{"compound": "Ca2PtInGaAs3", "space_group": "P-6m2", "method": "r2SCAN with spin-orbit coupling", "mean spin splitting at the Fermi level in r2SCAN [meV]": 24}